DFT results

| Crystal | Functional | Breaking Mo-C bond distance at the TS [Å] | Imaginary frequency of the transition state (magnitude, rigid slab) [cm-1] | q$_{ads}$(TS), net Bader charge [e] | ZPE correction to the forward barrier [eV] |
|---|---|---|---|---|---|
| reaction MoCpN(CO)2* → MoCpN(CO)* + CO* on Mo(110) | rev-vdW-DF2 | 2.70 | 131 | -2.61 | -0.04 |